Computed values

Sr₃(BO₃)₂ (strontium orthoborate) [R3̄c]; DFT (r2SCAN); shear elastic modulus: 20.2 GPa; Young's modulus: 55.9 GPa